Computed values

hydroxylated α-Al2O3(0001), with 15.3 bridging OH per nm², C atom (in a molecule with no bond to the surface; bonded to 3 H and C) of intact adsorbed BuOH, coverage 0.73 per nm² by PBEsol ΔSCF on r2SCAN+rVV10 geometries (remark: not checked against measurements) -> core-level C 1s binding-energy shift (relative to C bonded to 3 H and C in gaseous BuOH) -0.79 eV
Si(100)-(2×1), with one F on each dimer atom, C atom (in C6H16NSi; bonded to 3 H and C; one of 4 alike) of reacted SiH3(NiPr2) (split into C6H16FNSi (with F from the slab, with no bond to the surface) and H (on Si)), coverage 0.85 per nm² by PBEsol ΔSCF on r2SCAN+rVV10 geometries (remark: not checked against measurements; other products may be lower) -> BE(C 1s) − BE(C 1s, C bonded to 3 H and C in SiH<sub>3</sub>(NiPr<sub>2</sub>) gas) -0.25 eV
amorphous SiO<sub>2</sub> surface at a coverage of 4.1 OH per nm², C atom (in a molecule with no bond to the surface; bonded to H, 2 C and Ru; one of 5 alike) of intact adsorbed (2,4-dimethylpentadienyl)(ethylcyclopentadienyl)ruthenium, surface coverage 0.69 nm⁻² by r2SCAN ΔSCF on r2SCAN+rVV10 geometries (remark: not checked against measurements; one small patch, and a learned potential made the glass; the surface is metastable, as it has a lower form) -> core-level C 1s binding-energy shift (relative to C bonded to H, 2 C and Ru in gaseous Ru(EtCp)(dmpd), a mean over 5 such atoms) 0.02 eV, initial-state part of the C 1s shift (relative to C bonded to H, 2 C and Ru in gaseous Ru(EtCp)(dmpd), a mean over 5 such atoms) 0.68 eV, final-state (screening) part of the C 1s shift (relative to C bonded to H, 2 C and Ru in gaseous Ru(EtCp)(dmpd), a mean over 5 such atoms) -0.66 eV
clean (10-10) surface of β-Si<sub>3</sub>N<sub>4</sub>, C atom (bonded to H, 2 C and Ru; one of 10 alike) of intact adsorbed RuCp2, surface coverage 0.76 nm⁻² by PBEsol ΔSCF on r2SCAN+rVV10 geometries (remark: not checked against measurements) -> core-level C 1s binding-energy shift (relative to C bonded to H, 2 C and Ru in gaseous RuCp2) 1.38 eV
hydroxylated monoclinic HfO<sub>2</sub>(-111) surface (2.3 terminal OH/nm², 2.3 bridging OH/nm²), C atom (in C6H15O3Ti; bonded to 3 H and C; one of 4 alike) of the adsorbed product of the step O-Ti(OiPr)3* + H2O → O-Ti(OH)(OiPr)2* + iPrOH (earlier: Ti(OiPr)4 binds at O-H and loses OiPr as iPrOH), surface coverage 0.76 nm⁻² by r2SCAN ΔSCF on r2SCAN+rVV10 geometries (remark: not checked against measurements; the product may have lower forms) -> core-level C 1s binding-energy shift (relative to C bonded to 3 H and C in gaseous Ti(OiPr)4) -0.38 eV, initial-state part of the C 1s shift (relative to C bonded to 3 H and C in gaseous Ti(OiPr)4) 0.49 eV, final-state (screening) part of the C 1s shift (relative to C bonded to 3 H and C in gaseous Ti(OiPr)4) -0.87 eV
clean anatase TiO<sub>2</sub>(101), C atom (bonded to 3 H and Al; one of 2 alike) of intact adsorbed AlMe3, surface coverage 0.86 nm⁻² by PBEsol ΔSCF on r2SCAN+rVV10 geometries (remark: not checked against measurements) -> ΔBE(C 1s) vs. C bonded to 3 H and Al in AlMe3(g) -1.44 eV
nitrided SiO<sub>2</sub> on the (0001) and (000-1) faces of 4H-SiC, C atom (bonded to 4 Si at 1.86 to 1.92 Å; 2.4 Å from the defect's centre; 3.3 Å into the 4H-SiC from the interface at the C face (000-1) of 4H-SiC) at interstitial H (charge -1; 2.1 Å into the 4H-SiC from the interface at the C face (000-1) of 4H-SiC) in a stack by PBEsol ΔSCF on HSE06 geometries (remark: atoms' shifts narrowly missed their lab check; one small model of the interface) -> C 1s core-level shift relative to the mean binding energy inside defect-free 4H-SiC -0.38 eV, C 1s initial-state shift with respect to the average binding energy in the interior of the 4H-SiC without the defect -0.41 eV, C 1s binding energy shift due to final-state effects, relative to the average inside the 4H-SiC with the defect absent 0.03 eV
bare Si0.5Ge0.5(100), with buckled dimers (p(2×2)), C atom (bonded to 2 H and 2 C; one of 2 alike) of intact adsorbed Ru(EtCp)2, coverage 0.82 per nm² by r2SCAN ΔSCF on r2SCAN+rVV10 geometries (remark: not checked against measurements; one random arrangement of the alloy; partly dissociated, with a bond stretched by over 18%) -> core-level C 1s binding-energy shift (relative to C bonded to 2 H and 2 C in gaseous Ru(EtCp)2) -0.37 eV, initial-state part of the C 1s shift (relative to C bonded to 2 H and 2 C in gaseous Ru(EtCp)2) 1.04 eV, final-state (screening) part of the C 1s shift (relative to C bonded to 2 H and 2 C in gaseous Ru(EtCp)2) -1.41 eV